DFT results

formula; space group; functional; result
Hf4GaSnN2; P-6m2; r2SCAN; "interband ε_2 at 3 eV 16; interband ε_2 at 5 eV 7.0"
YPd2Ga3; P6/mmm; r2SCAN; "interband ε_2 at 0.5 eV 73; interband ε_2 at 0.75 eV 38; interband ε_2 at 1 eV 15; interband ε_2 at 1.25 eV 9.9; interband ε_2 at 1.5 eV 10; interband ε_2 at 2 eV 16"
MoPd4Au; Pmmm; r2SCAN; "interband ε_2 at 0.5 eV 60; interband ε_2 at 0.75 eV 58; interband ε_2 at 1 eV 56; interband ε_2 at 1.25 eV 52; interband ε_2 at 1.5 eV 45; interband ε_2 at 2 eV 35"
LaPdSn3; Pmn21; r2SCAN; "interband ε_2 at 3 eV 14; interband ε_2 at 5 eV 7.4"
Zr6Al2P; P-62m; r2SCAN; "interband ε_2 at 3 eV 12; interband ε_2 at 5 eV 8.7"
Sc3Ru2Cu; Cmmm; r2SCAN; "interband ε_2 at 3 eV 14; interband ε_2 at 5 eV 11"
V3Cr2Al; P4/mmm; r2SCAN; "interband ε_2 at 3 eV 29; interband ε_2 at 5 eV 8.6"
LaAu2Bi; P63/mmc; r2SCAN+rVV10; "interband ε_2 at 3 eV 14; interband ε_2 at 5 eV 7.3"
Y6MgAg5; Immm; r2SCAN; "interband ε_2 at 3 eV 7.0; interband ε_2 at 5 eV 5.2"
AuSn3; I-42m; r2SCAN; "interband ε_2 at 0.5 eV 162; interband ε_2 at 0.75 eV 129; interband ε_2 at 1 eV 95; interband ε_2 at 1.25 eV 81; interband ε_2 at 1.5 eV 58; interband ε_2 at 2 eV 31"
ScPd6Au2; P42/mnm; r2SCAN; "interband ε_2 at 3 eV 16; interband ε_2 at 5 eV 5.6"
HfGa3; Pm-3m; r2SCAN; "interband ε_2 at 3 eV 16; interband ε_2 at 5 eV 13"
Zr4C2AsS; P-6m2; r2SCAN; "interband ε_2 at 3 eV 13; interband ε_2 at 5 eV 9.5"
BaSc2Bi2S; P4/mmm; r2SCAN+rVV10; "interband ε_2 at 3 eV 13; interband ε_2 at 5 eV 6.1"
Y3NbPd12; P4/mmm; r2SCAN; "interband ε_2 at 0.5 eV 18; interband ε_2 at 0.75 eV 14; interband ε_2 at 1 eV 16; interband ε_2 at 1.25 eV 17; interband ε_2 at 1.5 eV 24; interband ε_2 at 2 eV 26"
ScNb2Rh9; P4/mmm; r2SCAN; "interband ε_2 at 0.5 eV 38; interband ε_2 at 0.75 eV 40; interband ε_2 at 1 eV 55; interband ε_2 at 1.25 eV 43; interband ε_2 at 1.5 eV 40; interband ε_2 at 2 eV 43"
SrRhIrSi2; I-4m2; r2SCAN; "interband ε_2 at 3 eV 11; interband ε_2 at 5 eV 6.2"
Hf2ZrZnN; Cmcm; r2SCAN; "interband ε_2 at 3 eV 11; interband ε_2 at 5 eV 7.4"
TaRh2Pt4; C2/m; r2SCAN; "interband ε_2 at 3 eV 21; interband ε_2 at 5 eV 7.7"
CaRh3Si7; R-3c; r2SCAN; "interband ε_2 at 3 eV 21; interband ε_2 at 5 eV 15"
YPt2B2; C2/c; r2SCAN; "interband ε_2 at 0.5 eV 45; interband ε_2 at 0.75 eV 33; interband ε_2 at 1 eV 25; interband ε_2 at 1.25 eV 27; interband ε_2 at 1.5 eV 18; interband ε_2 at 2 eV 15"
Sc8GeP3Se4; R-3m; r2SCAN; "interband ε_2 at 0.5 eV 2.4; interband ε_2 at 0.75 eV 1.1; interband ε_2 at 1 eV 2.7; interband ε_2 at 1.25 eV 5.0; interband ε_2 at 1.5 eV 6.8; interband ε_2 at 2 eV 8.8"
ZrRhP; P21/m; r2SCAN; "interband ε_2 at 3 eV 18; interband ε_2 at 5 eV 10"
Sr5Al5Si; P-6m2; r2SCAN; "interband ε_2 at 3 eV 12; interband ε_2 at 5 eV 4.9"
Pd2InAl; P4/mmm; r2SCAN; "interband ε_2 at 3 eV 9.0; interband ε_2 at 5 eV 6.8"
SrAg2Zn2; P4/nmm; r2SCAN; "interband ε_2 at 3 eV 3.0; interband ε_2 at 5 eV 3.4"
Y2MgIn; P4/mmm; r2SCAN; "interband ε_2 at 3 eV 13; interband ε_2 at 5 eV 5.8"
Ba2GaSi; Amm2; r2SCAN; "interband ε_2 at 3 eV 13; interband ε_2 at 5 eV 5.8"
DyPd2Si2; I4/mmm; r2SCAN; "interband ε_2 at 3 eV 7.5; interband ε_2 at 5 eV 6.9"
Hf4GaSnC2; P-6m2; r2SCAN; "interband ε_2 at 0.5 eV 32; interband ε_2 at 0.75 eV 27; interband ε_2 at 1 eV 27; interband ε_2 at 1.25 eV 26; interband ε_2 at 1.5 eV 24; interband ε_2 at 2 eV 17"
Ir2CuZn; C2/m; r2SCAN; "interband ε_2 at 3 eV 14; interband ε_2 at 5 eV 7.2"
ZrCoRhIn; F-43m; r2SCAN; "interband ε_2 at 0.5 eV 41; interband ε_2 at 0.75 eV 19; interband ε_2 at 1 eV 18; interband ε_2 at 1.25 eV 19; interband ε_2 at 1.5 eV 17; interband ε_2 at 2 eV 17"